SevenNet-l3i5 (machine-learned potential) gives O2PbSeTi in P4/mmm a formation energy of -1.60 eV atom⁻¹.
BLYP gives GeIrPd5Si2 in Amm2 a formation energy of -0.43 eV atom⁻¹.